Formula; Symmetry; Functional; Volume [Å³/atom]
Cs₂TlBr₃; P-3m1; DFT-PBE; 39
Li₂TiCl₆; R-3; r2SCAN+rVV10; 21